formula; system; method; remark; reaction energy at infinite separation of the adsorbed species [eV]
the reaction CH3C(O)2CHC(CH3)O* → acac* + O* on Ru(0001); acac: acetylacetonate; rev-vdW-DF2; not checked against measurements; -1.17
protonation of adsorbed acac by NH3* to form Hacac* and NH2* on Mo(321); Hacac: acetylacetone (enol), acac: acetylacetonate; RPBE//rev-vdW-DF2; not checked against measurements; -0.22